Formula  Symmetry  Method  ΔH_f [eV per atom]
GeRu2O6  P42/mnm  r2SCAN meta-GGA  -1.38